{"compound": "CoF₆Fr", "space_group": "#148", "method": "DFT-PBEsol", "average DOS within approximately ±0.2 eV of the Fermi level [states/eV per atom]": 0.938, "spin polarisation of the electronic states near the Fermi level [%]": -100, "G_VRH [GPa]": 4.59, "Hill Young's modulus EH [GPa]": 11.93, "elastic stiffness coefficient c11 [GPa]": 17.45, "elastic stiffness coefficient c12 [GPa]": 4.78}